DFT results

DFT-PBE predicts that InAlO₃ in #194 has an elastic stiffness constant C33 of 297.6 GPa, an elastic stiffness constant C44 of 110.8 GPa, a Poisson's ratio (Voigt–Reuss–Hill average) of 0.292, a longitudinal acoustic velocity (polycrystalline average) of 7.323 km/s, a transverse sound velocity vt of the polycrystalline aggregate of 3.971 km/s and a Debye characteristic temperature from elastic data of 588.7 K.
DFT-PBEsol predicts that NaPb₃ in #123 (-1.5% equibiaxial strain in (110)) has an average of the two in-plane principal stresses (tension taken as positive) of -0.560 GPa.